First-principles data

crystal  symmetry  theory  calculated band-gap energy [eV]
Zn2GeSiP4  I-4  PBE0  2.55